Calculated properties

r2SCAN gives a Si dangling bond (backed by two Si and one Ge) with added F near the interface of HfO2/SiO2 on Si0.5Ge0.5(001) strained to Si (0.6 Å into the Si0.5Ge0.5 from interface 1, the upper (001) face of Si0.5Ge0.5 against SiO2) (remark: one site in one model; the site was built around H, so may be tight; a lower structure may be missing; not checked against measurements) a binding energy (positive if bound) relative to interstitial F 6.6 Å into the Si0.5Ge0.5 (Fermi level at the VBM of Si0.5Ge0.5) of 2.89 eV, a binding energy (positive if bound) relative to interstitial F 6.6 Å into the Si0.5Ge0.5 (Fermi level at mid-gap of Si0.5Ge0.5) of 2.79 eV and a binding energy (positive if bound) relative to interstitial F 6.6 Å into the Si0.5Ge0.5 (Fermi level at the CBM of Si0.5Ge0.5) of 2.37 eV.